Calculated properties

[optB88-vdW//rev-vdW-DF2] chd* → cyclo[CH2CHCHCHCHCH]* + H* over molybdenum (110) precovered with 10.7 oxygen atoms per nm², 1.12 nm² cell, chd: 1,3-cyclohexadiene (remark: the same calculation in rev-vdW-DF2 missed its lab check on clean surfaces' barriers; the layer has a lower arrangement that the search missed; the layer rearranges into a higher form than its reference, and a lower one may exist; any barrier to entering the layer is left out): energy of the transition state relative to the gas-phase reactant = -1.56 eV
[r²SCAN] cubic SrTiO3 (Pm-3m) with F on 4.17% of the O sites (2.1×10²¹ cm⁻³), periodic array of neutral dopants, at the undoped r2SCAN lattice, no spin-orbit coupling (remark: not checked against measurements; forms that distort the whole host were lower): band velocity relative to the undoped band's (corrected for the array's band folding, at the Fermi surface) = 0.90, spectral weight kept by the unfolded band (at the Fermi surface) = 97 %, share of the band on F (at the Fermi surface) = 0.1 %, share of the band on the replaced atom before doping (at the Fermi surface) = 0.1 %